Computed values

[r²SCAN] hafnium zirconium iron germanide (HfZrFeGe2) (space group C2/m): sizes of spin moments (with spin-orbit coupling, Fe) = 2.10 μB
[r²SCAN] palladium platinum boride (Pd4Pt2B) (space group Fddd): elastic constant (C11) = 247 GPa, elastic constant (C12) = 174 GPa, elastic constant (C13) = 154 GPa, elastic constant (C22) = 232 GPa, elastic constant (C23) = 185 GPa, elastic constant (C33) = 252 GPa
[r²SCAN] calcium tantalum fluoride (CaTaF7) (space group P21/m): quadrupole coupling size (Ta) = 620 MHz, highest NQR line (Ta) = 132 MHz
[r²SCAN] intermetallic Ti3Co2Al (space group P4/mmm): mean Bader charge (Ti) = 1.14 e, mean Bader charge (Co) = -1.30 e, mean Bader charge (Al) = -0.83 e
[r²SCAN] W2O3(PO4)2 (space group P21/m): cohesive energy with spin-orbit coupling = 5.85 eV/atom
[r2SCAN+rVV10 shifted to the HSE06 gap] C7H4N2F2 (space group P-1): refractive index at 589 nm (at 31° from a) = 1.46, refractive index at 589 nm (at 24° from b) = 1.77, refractive index at 589 nm (at 27° from c) = 1.96
[r²SCAN] gadolinium cobalt aluminum silicide (GdCoAl4Si2) (space group P4/mmm): plasma frequency = 3.28 eV, rms Fermi velocity = 5.86 ×10⁵ m/s, resistivity times mean free path = 28.5 ×10⁻¹⁶ Ω m², lowest plasma frequency = 2.97 eV, highest plasma frequency = 3.43 eV, resistivity times mean free path along best axis = 26.9 ×10⁻¹⁶ Ω m²
[HSE] ordered Ba0.75Sr0.25S (space group Cmmm): calculated least direct gap = 3.15 eV, calculated band gap with spin-orbit coupling = 3.08 eV